ZrPd2Zn in P63/mmc / PET-OMAD-S (machine-learned potential) / bulk modulus 143 GPa
Y2PdPb in P21/m / OFR2 / density of states within about 0.4 eV of the Fermi level 0.472 states/eV per atom
B2AsP in P-4m2, 4 + 4 superlattice / DFT-LDA / hole mass (harmonic mean over directions) 0.277 m_e / median energy of the optical transitions 5.834 eV
CuIrAl4 in P4/mmm, 1 + 1 superlattice / RPA@r2SCAN / energy of formation -0.4 eV/atom
tetragonal Mo2CaSrO8 in I-4, superlattice with 1/1 periodicity / BLYP (remark: doubtful) / hole mass (harmonic mean over directions) 2.408 m_e
Ir3PtNi2 in P3m1 / TASK / density of states within about 0.4 eV of the Fermi level 1.254 states/eV per atom / spin polarisation near the Fermi level -32.30 % / largest spin moment on one atom 0.924 μB
Al2NbVO8 in F-43m, 1 + 1 superlattice / TASK (remark: doubtful) / mean electron mass 6.18 m_e
HgAsP in Pbcm, 2 + 2 superlattice / DFT (PBEsol) (remark: doubtful: the k-mesh, or the interpolation on it, may be too coarse) / energy of formation 0.1 eV/atom
cubic Ir2LiSi in Fm-3m / r2SCAN meta-GGA / volume 12 Å³/atom
tetragonal Pt2Co8WMo in P-4m2, superlattice with 1/1 periodicity / PET-OMat-S (machine-learned potential) / volume 12 Å³/atom
AgAlCl3I in P1 / DD-RSH-CAM / theoretical band gap 6.2 eV
orthorhombic SrBaCs2Sb2 in Pccm, superlattice with 1/1 periodicity / r2SCAN meta-GGA / hole mass (harmonic mean over directions) 1.147 m_e